We ran r²SCAN on Ba6MgPd in Amm2, no. 38 and found that its saturation magnetisation μ_0M_s is 0.006 T and its spin polarization P at the Fermi energy is -19 %.
We ran r²SCAN on Ga3IrSc6 in P21/m, no. 11 and found that its mean atomic volume is 19 Å³/atom.
We ran r²SCAN shifted to the HSE06 gap + spin-orbit coupling on Bi5Ga3Cl12 in R-3c and found that its zero-frequency electronic refractive index is 2.26, its electronic part of the relative permittivity (εel) is 5.10, its real refractive index (589 nm) is 2.55, its optical birefringence (λ → ∞) is 0.172, its birefringence at 589 nm is 0.269 and its direct-transition absorption onset at α = 1 × 10⁴ cm⁻¹ is 2.03 eV.
We ran r²SCAN+U+rVV10 on Cl6CrK2Li in P-3m1, no. 164 and found that its NN Cr–Cl separation is 2.35 angstrom, its NN Li–Cl separation is 2.48 angstrom and its NN K–Cl separation is 3.35 angstrom.
We ran r²SCAN+rVV10 on Au2BaBiP in P21/m, no. 11 and found that its L* is 73, its redness (a*) is -4, its CIELAB b* (+ yellow, − blue) is 0.00 and its metric chroma C*ab is 4.
When CuAm2(SO4)2(TeO3)2 in P-1 is calculated with r²SCAN+U, the spin splitting between the valence band edges is 1.39 eV and the energy of the other spin channel's band edge above the conduction band minimum is 2.39 eV.
We ran r²SCAN on As2BaPd4Sb in P4/mmm, no. 123 and found that its C11 is 151 GPa, its C12 is 68.1 GPa, its C13 is 72.5 GPa, its C33 is 112 GPa and its C66 is 19.5 GPa.
When Cs2NiO12Pu3 in P-1, no. 2 is calculated with r²SCAN+U, the saturation magnetisation μ_0M_s is 0.23 T.
When CSeTi2 in R3m, no. 160 is calculated with r²SCAN, the mean atomic volume is 13 Å³/atom.
When C15H18O3S2 in Cc, no. 9 is calculated with r²SCAN+rVV10, the formation energy relative to the convex hull is 212 meV per atom, the atomisation energy per atom is 4.68 eV/atom and the density is 1.44 g/cm3.
When Ag4InSr2Zn3 in P-4m2, no. 115 is calculated with r²SCAN, the Vzz(Sr) is 1.51 ×10²¹ V/m², the quadrupole asymmetry parameter for strontium is 0.12, the absolute value of the nuclear quadrupole coupling constant of strontium is 11.1 MHz, the highest zero-field quadrupole resonance frequency of the Sr nuclei is 1.85 MHz, the Vzz(In) is -9.23 ×10²¹ V/m² and the quadrupole asymmetry parameter for indium is 0.00.
When BaBi2As2 in R-3m is calculated with r²SCAN+rVV10, the mean atoms-in-molecules (AIM) basin volume for Ba is 28.2 Å³, the mean atoms-in-molecules (AIM) basin volume for Bi is 32.2 Å³ and the mean atoms-in-molecules (AIM) basin volume for As is 32.6 Å³.